r2SCAN+rVV10 predicts that PbBi3 [Im-3m] has a bulk modulus B of 51 GPa.